HSE gives the (10-10) surface of Sc3RhCu2 (P-3m1) (7.8 Å film) a work function of 3.4 eV. optB88-vdW predicts that the (10-10) facet of Y3Ir2AgIn3 (P-62m, hexagonal) (13.1 Å thick film) has a work function of 3.1 eV. GGA-PBEsol gives the (0001) facet of PtNi2Cu3 (R-3m, rhombohedral) (6.3 Å thick film) a work function of 5.2 eV. HSEsol gives a 2D sheet of Ni5SiSe2 (I4/mmm, tetragonal) (thickness of 3 layers) a work function of 4.9 eV. BEEF-vdW gives a (110) film of AuAg4 (about 9 Å thick ({210} on the underlying cubic axes), with In for the outermost Ag) a work function of 4.2 eV. r²SCAN gives the (100) surface of CaCuPtGe2 (I-4m2) (6.3 Å film) a work function of 4.0 eV. r²SCAN gives the (110) facet of Ag8Ga (I4/mmm, tetragonal) (12.1 Å thick film) a work function of 4.1 eV. GGA-PBEsol predicts that the (001) surface of TaNi4P2 (P42/mnm) (3.5 Å film) has a work function of 4.8 eV. DFT-LDA gives a slab cut parallel to the (100) plane of MgScZr (thickness of about 8 Å, with substitution of the outermost Mg by Cd) a work function of 3.0 eV. HSE03 predicts that a (001) film of Ag4Cu5 (about 12 Å thick ({531} on the underlying cubic axes)) has a work function of 4.0 eV. LDA+U gives the (100) facet of TiVO4 (I41md, tetragonal) (9.7 Å thick film) a work function of 5.9 eV. r²SCAN gives the (010) facet of V3B4 (Immm, orthorhombic) (4.5 Å thick film) a work function of 4.7 eV. DFT-LDA gives the (11-20) surface of Y3Sb2S (P-3m1) (12.5 Å film) a work function of 3.8 eV. HSE gives a slab cut parallel to the (111) plane of Mn3Sb (around 9 Å in thickness) (remark: doubtful) a work function of 4.0 eV. GGA-PBEsol gives the (111) facet of Zr2Ir6B (Fm-3m, cubic) (18.6 Å thick film) a work function of 5.3 eV. HSE predicts that the (100) facet of YPd7Si2 (I4/mmm, tetragonal) (8.0 Å thick film) has a work function of 4.4 eV.